When Fe5K17O16 (space group Cm, monoclinic) is calculated with r2SCAN+U, the ⟨V_Bader⟩(K) is 20.6 Å^3, the ⟨V_Bader⟩(Fe) is 9.8 Å^3 and the ⟨V_Bader⟩(O) is 18.8 Å^3.
We ran r2SCAN meta-GGA on Rh3Mg (space group I4/mmm, tetragonal) and found that its Rh 4d orbital occupancy per atom is 8.4 and its Rh 4d-band center vs. EF (occupied states) is -2.61 eV.
When PuMgCsF6 (space group Imma, orthorhombic) is calculated with r2SCAN+U, the absolute local spin moment on Pu including SOC is 4.27 Bohr magnetons and the net spin magnetisation including spin-orbit coupling is 4.86 μB per formula unit.
When RhNiSr2O6 (space group P21/c, monoclinic) is calculated with r2SCAN+U shifted to the HSE06 gap, the long-wavelength index of refraction is 3.14, the high-frequency relative permittivity is 9.88, the optical constant n at 589 nm is 3.23, the Δn(λ → ∞) is 0.044, the optical birefringence at 589 nm is 0.644 and the threshold energy for direct absorption of 1 per micrometer is 1.36 eV.
We ran r2SCAN meta-GGA on NdSiBO5 (space group P31, trigonal) and found that its distance between the nearest boron and oxygen atoms is 1.44 Å, its distance between the nearest silicon and oxygen atoms is 1.60 Å and its distance between the nearest neodymium and oxygen atoms is 2.39 Å.
When Bi2SeCl2 (space group C2/m, monoclinic) is calculated with r2SCAN+rVV10, the energy above hull (E_hull) is 47 meV per atom, the atomization energy per atom is 2.86 eV per atom, the density ρ is 6.21 g/cc and the ΔEf with SOC is -0.697 eV per atom.
We ran r2SCAN meta-GGA on Os3MgB4 (space group Cmcm, orthorhombic) and found that its C_abs/V of a small sphere in water (400–700 nm) is 8.2 μm²/μm³ and its C_abs/V of a small sphere in water (700–1350 nm) is 5.9 μm²/μm³.
We ran r2SCAN meta-GGA on Rh2Fe3 (space group P4/mmm, tetragonal) and found that its mean Bader effective charge QB of Fe is 0.45 e and its mean Bader effective charge QB of Rh is -0.68 e.
We ran r2SCAN shifted to the HSE06 gap on Ce3WN6 (space group Cmc21) and found that its theoretical offset of the absorption onset above the band gap is 0.09 eV, its threshold energy for direct absorption of 10 per micrometer is 2.68 eV, its linear absorption coefficient (direct transitions, 589 nm) is 0.00 per μm and its ideal solar cell efficiency η (thickness L = 0.5 μm, direct absorption) is 11.4 %.
When Zn5AuZr4 (space group C2/m, monoclinic) is calculated with r2SCAN meta-GGA, the Zr 4d orbital occupancy per atom is 3.5, the Zr 4d-band center vs. EF (occupied states) is -1.65 eV, the Au 5d orbital occupancy per atom is 9.6, the Au 5d-band center vs. EF (occupied states) is -4.92 eV, the Zn 3d orbital occupancy per atom is 9.9 and the Zn 3d-band center vs. EF (occupied states) is -7.36 eV.
We ran r2SCAN meta-GGA on Na3LiWO5 (space group P-1) and found that its first-order pressure coefficient of the electronic gap is 17.5 meV/GPa, its theoretical band gap volume deformation potential is -1.07 eV, its theoretical aV (lowest direct gap) is -1.07 eV and its bulk modulus of elasticity is 61.3 GPa.
When Ge2TeS2 (space group Cc, monoclinic) is calculated with r2SCAN+rVV10, the main component Vzz of the EFG tensor at Te is -68.8 ×10²¹ V/m² and the (Vxx − Vyy)/Vzz at the Te site is 0.47.
When Ti4NiRh (space group P4/mmm) is calculated with r2SCAN meta-GGA, the incompressibility is 162 GPa.
We ran r2SCAN meta-GGA on Ti4AuAlN2 (space group P-6m2) and found that its distance between the nearest titanium and nitrogen atoms is 2.07 Å, its distance between the nearest titanium and aluminum atoms is 2.82 Å and its distance between the nearest titanium and gold atoms is 2.84 Å.
We ran r2SCAN meta-GGA on Li2MgSiSe4 (space group Pmn21) and found that its main component Vzz of the EFG tensor at Li is -0.043 ×10²¹ V/m², its (Vxx − Vyy)/Vzz at the Li site is 0.90, its magnitude of e²qQ/h at the Li site is 0.041 MHz, its highest nuclear quadrupole resonance frequency of lithium is 0.023 MHz, its main component Vzz of the EFG tensor at Mg is 0.39 ×10²¹ V/m² and its (Vxx − Vyy)/Vzz at the Mg site is 0.29.
When LaInBi3 (space group P21/m) is calculated with r2SCAN+rVV10, the mean Bader effective charge QB of La is 1.46 e, the mean Bader effective charge QB of In is 0.19 e and the mean Bader effective charge QB of Bi is -0.55 e.
We ran r2SCAN meta-GGA on Ag2Mg5Sr (space group Immm, orthorhombic) and found that its volume is 24.5 Å3/atom.
We ran r2SCAN with spin–orbit coupling on La2OSe2 (space group Ibam, orthorhombic) and found that its SOC-corrected r2SCAN band gap is 1.04 eV.
We ran r2SCAN meta-GGA on NbRhSr2O6 (space group R-3, rhombohedral) and found that its first-order pressure coefficient of the electronic gap is 16.4 meV/GPa, its theoretical band gap volume deformation potential is -3.00 eV, its theoretical aV (lowest direct gap) is -3.13 eV and its bulk modulus of elasticity is 183 GPa.
We ran r2SCAN meta-GGA on VNd7O4Se8 (space group Pbam, orthorhombic) and found that its magnetic ordering temperature in the mean-field approximation with 4f moments omitted is 28 K, its Curie-Weiss temperature ΘCW (4f moments not included) is 28 K, its magnon band width is 15 meV, its spin wave stiffness parameter Dsw is 2.4 meV Å² and its exchange stiffness A is 0.00 pJ/m.
We ran r2SCAN meta-GGA on Ni5CoSc6 (space group Cmmm, orthorhombic) and found that its distance between the nearest scandium and cobalt atoms is 2.72 Å and its distance between the nearest scandium and nickel atoms is 2.72 Å.
We ran r2SCAN+U on NaV3(PO4)3 (space group Ima2) and found that its magnetic moment per atom is 0.00 μB per atom.
We ran r2SCAN meta-GGA on CdSn4(PO4)6 (space group R-3) and found that its P 3p orbital occupancy per atom is 1.0, its occupied P 3p band center relative to the valence band maximum is -4.92 eV, its O 2p orbital occupancy per atom is 5.1 and its occupied O 2p band center relative to the valence band maximum is -2.63 eV.
When AlIr3Y2Si4 (space group P-4m2, tetragonal) is calculated with r2SCAN meta-GGA, the interband contribution to ε2 at 0.5 eV is 81, the interband contribution to ε2 at 0.75 eV is 40, the interband contribution to ε2 at 1 eV is 28, the interband contribution to ε2 at 1.25 eV is 20, the interband contribution to ε2 at 1.5 eV is 20 and the interband contribution to ε2 at 2 eV is 14.